Computed values

Crystal, Space group, Method, Result
strontium thiogallate, Cccm, "at 0 K, the Pockels tensor", largest linear electro-optic coefficient at constant strain 0.00 pm/V; maximum clamped EO figure of merit n³r/ε_r (ε_r in the field direction) 0.00 pm/V; maximum clamped electro-optic figure of merit n³r 0.0 pm/V
Li4TiS3Br2, Imm2, "at 0 K, r²SCAN", largest linear electro-optic coefficient at constant strain 22.44 pm/V; maximum n³r (clamped) 322.4 pm/V; maximum clamped EO figure of merit n³r/ε_r (ε_r in the field direction) 12.08 pm/V
KBaNbO4, P4/nmm, "at 0 K, r²SCAN", largest linear electro-optic coefficient at constant strain 77.95 pm/V; maximum clamped electro-optic figure of merit n³r 687.1 pm/V; maximum clamped EO figure of merit n³r/ε_r (ε_r in the field direction) 8.97 pm/V
NaTaO2F2, Pnc2, "at 0 K, r²SCAN", largest linear electro-optic coefficient at constant strain 40.50 pm/V; maximum clamped electro-optic figure of merit n³r 271.0 pm/V; maximum clamped EO figure of merit n³r/ε_r (ε_r in the field direction) 10.93 pm/V
LiInSiTe4, I-4, "at 0 K, r²SCAN+rVV10", largest linear electro-optic coefficient at constant strain 7.77 pm/V; maximum n³r (clamped) 171.8 pm/V; maximum clamped electro-optic figure of merit n³r/ε (ε along the field) 16.88 pm/V
SrPb(CO3)2, Cm, "at 0 K, r²SCAN", largest linear electro-optic coefficient at constant strain 6.56 pm/V; maximum n³r (clamped) 41.6 pm/V; maximum clamped electro-optic figure of merit n³r/ε (ε along the field) 2.24 pm/V
sodium zinc orthosilicate, Pc, "at 0 K, r²SCAN", largest linear electro-optic coefficient at constant strain 0.94 pm/V; maximum n³r (clamped) 4.0 pm/V; maximum clamped electro-optic figure of merit n³r/ε (ε along the field) 0.68 pm/V
thallium fluoride-I, -, "at 0 K, the Pockels tensor", largest linear electro-optic coefficient at constant strain 0.00 pm/V; maximum clamped electro-optic figure of merit n³r/ε (ε along the field) 0.00 pm/V; maximum n³r (clamped) 0.00 pm/V